PBEsol predicts that Sr(Y) (site 2 of 3) in LaY5N6 (C2/m) (site fraction 1/20) has a substitution energy of 3.2 eV.
BEEF-vdW gives neutral V(S) (site 2 of 4) in a sheet of scandium thiophosphate (periodic cell with 36 atoms) (remark: doubtful) an ionization energy of 6.3 eV.
HSE06 predicts that Al(Zn) (site 3 of 3) in ordered Hg0.25Zn0.75Te (R3m) (with 8.33% aluminum) has a calculated widest gap near the Fermi level of 1.040 eV and a calculated gap between filled and empty levels of 0.000 eV.
r2SCAN+SOC predicts that neutral V(Al) (site 2 of 3) in Sr2AuAg3Al4 (P-4m2) (periodic cell with 30 atoms) has a density of states within about 0.4 eV of the Fermi level of 0.475 states/eV per atom.
r2SCAN predicts that a neutral Ni-on-Si antisite in CaCoNiSi2 (I-4m2) (25-atom cell) has a mean outward shift of the defect site's first shell of neighbours of -0.007 Å and a largest shift of a host atom of 0.058 Å.
PBEsol gives a (10-10) thin film of PrCd2 (approximately 9 Å thick) a density of states within about 0.2 eV of the Fermi level of 2.870 states/eV per atom, a spin polarisation near the Fermi level of 67.20 % and a largest spin moment on one atom of 2.425 μB.
PBEsol gives neutral V(Si) (site 2 of 2) in Si2GeN4 (P2_1/m) (periodic cell with 28 atoms) (remark: doubtful: the cell isn't fully relaxed) a net spin moment of the cell of 3.872 μB and a largest spin moment on one atom of 0.658 μB.
HSE12 predicts that ordered Li2CdSiSe0.5S2.5Te (P1) (remark: doubtful: it includes the strain energy of another functional's geometry) has an energy of mixing from Li2CdSiSe3Te and Li2CdSiS3Te in the Cm structure of -0.342 meV/atom.
r2SCAN gives Ga(Al) (site 6 of 7) in Ti4ZnAl11 (P4mm) (with 4.55% gallium) a lattice constant a of 3.881 Å, a lattice constant c of 16.43 Å, a mean distance from the doped site to its 12 nearest neighbours of 2.767 Å and a change in volume per atom of -0.152 %.
rVV10 predicts that a free-standing 2D crystal of HfTeSe4 (P2/m) (3 layers thick) has a calculated smallest direct gap of 0.900 eV.
GFN1-xTB (tight binding) predicts that SnBGe10 (P1) (far pair) has an interaction energy of the pair (negative for attraction) of -0.068 eV.
PBEsol predicts that BaSb2Ga2O7 (R32) has a formation energy of -1.9 eV per atom.
PBEsol gives TiCrAl4Ga2 (P4/mmm) (remark: doubtful) an energy of mixing from TiCrAl6 and TiCrGa6 in the P4/mmm structure of -14.46 meV/atom.
HSE06 predicts that the (001) surface of Ti2IrGe2 (C2/m) (8.4 Å film) has a density of states within about 0.2 eV of the Fermi level of 0.346 states/eV per atom.
r2SCAN predicts that Ga5PNAs2Sb (Cm) has a mean distance from N to its 4 nearest neighbours of 2.081 Å and a mean distance from P to its 4 nearest neighbours of 2.391 Å.
r2SCAN predicts that a (001)-oriented surface of Sc5Co2 (C2/c) (6.3 Å thick film) has a density of states within about 0.2 eV of the Fermi level of 1.029 states/eV per atom.
r2SCAN gives K4SnPbSe2Te2 (Pm) a hole mass (harmonic mean over directions) of 0.584 m_e and an energy of mixing from K2PbSeTe and K2SnSeTe in the P21/m structure of -0.193 meV/atom.
PBEsol gives Ta(Hf) in Hf3Zn3N (Fd-3m) (site fraction 1/12) a substitution energy of 0.6 eV.
HSEsol+SOC gives a (101)-oriented surface of SrRuZnP (P4/nmm) (11.1 Å thick film) a density of states within about 0.2 eV of the Fermi level of 0.327 states/eV per atom.
mBEEF gives the (110) surface of MgSc5Pt4 (P4/mmm) (9.4 Å film) a work function of 3.8 eV.
LDA gives CsF2 (I4/mmm) a density of states within about 0.4 eV of the Fermi level of 0.470 states/eV per atom.
SevenNet-0 (machine-learned potential) predicts that Ag substituting for Fe (next to 8 Fe) in Fe3Ge (Fm-3m) (1 in 24) has a substitution energy of 1.9 eV.
HSE06+D3 gives NbPo2H (R3m) a lattice constant a of 3.630 Å, a lattice constant c of 22.41 Å, a density of 9.972 g/cm³, a mean distance to the nearest neighbour of 2.494 Å and a mean spacing of the layers of 7.472 Å.
r2SCAN predicts that the (10-10) surface of Ti3In3Al2 (P-62m) (19.2 Å film) has a mean distance to the nearest neighbour of 2.777 Å, a distance between the film's outermost nuclei of 17.58 Å and a shortest distance between two atoms of 2.653 Å.
r2SCAN+rVV10 predicts that Co(Rh) in HfIrRh2 (P4/mmm) (site fraction 1/16) (remark: doubtful) has a net spin moment of the cell of 1.424 μB and a largest spin moment on one atom of 1.738 μB.
SevenNet-0 (machine-learned potential) gives IrRh2CoAl4 (R-3m) a volume of 13 Å³ per atom.
r2SCAN gives a neutral Sr vacancy in SrMg2N2 (P4mm) (30-atom cell) a largest shift of a host atom of 1.793 Å.
HSE06 predicts that neutral V(Ba) (6-fold site) in Ba2Mg2Sb2O (P6_3/mmc) (periodic cell with 42 atoms) has a calculated widest gap near the Fermi level of 1.258 eV and a calculated gap between filled and empty levels of 0.000 eV.
HISS+SOC gives the (010) surface of GaNbO4 (P2/c) (16.7 Å film) (remark: doubtful: it includes the strain energy of another functional's geometry) a surface energy of 1.3 J/m².
rVV10 predicts that Ta2BSe2 (R-3m) has a formation energy of -0.7 eV per atom.
PBEsol gives neutral V(N) (next to 4 Al) in ordered Ga0.5Al1.5NAs (P3m1) (periodic cell with 32 atoms) a density of states within about 0.4 eV of the Fermi level of 0.196 states/eV per atom.
AM05 predicts that neutral V(Al) in Cd4Al6O12S (I-43m) (vs. pure elements, 46 atoms/cell) (remark: doubtful: it includes the strain energy of another functional's geometry) has a formation energy of 13.5 eV.